| compound | case | functional | remark | relative potential energy (reference: substrate at rest, projectile far from the surface) [eV] |
|---|---|---|---|---|
| rearranged form of amorphous Si3N4 with F and NH | one impact of a neutral 15 eV Ar atom, incident along the normal, aimed at a point 0.1 Å from the highest Si atom, on a line that passes 0.69 Å from F 0.6 Å above the top and 0.10 Å from Si 0.8 Å below the top, slab at 0 K, at the moment of the greatest force on the projectile | r2SCAN | not checked against measurements; one trajectory, not a mean; a learned potential made the glass | 4.98 |
| bare Si(100)-p(2×2) surface with asymmetric dimers | one impact of a neutral 25 eV Cl atom, impacting along the normal, in-plane distances 1.79 Å from the uppermost Si and 0.84 Å from an Si 1.4 Å below the top, at 0 K, when the force on the projectile peaks | r2SCAN | not checked against measurements; one trajectory, not a mean | 5.35 |
| reconstructed variant of F-bearing amorphous SiO2 | one impact of a neutral 25 eV Xe atom, perpendicular incidence, target point 0.1 Å from the highest Si, line 0.89 Å from F lying 0.8 Å above the top and 0.10 Å from Si lying 0.4 Å below the top, substrate at 0 K, snapshot at the projectile's force maximum | r²SCAN+rVV10 on r²SCAN geometries | not checked against measurements; one trajectory, not a mean; a learned potential made the glass | 10.62 |
| bare amorphous Al2O3 | one impact of a neutral 15 eV Ar atom, incident along the normal, aimed at a point 0.1 Å from the middle of the widest gap between the top atoms, on a line that passes 0.60 Å from O 1.6 Å below the top and 1.78 Å from Al 1.7 Å below the top, slab at 0 K, at the moment of the greatest force on the projectile | PBEsol on r²SCAN geometries | not checked against measurements; one trajectory, not a mean; a learned potential made the glass | 5.28 |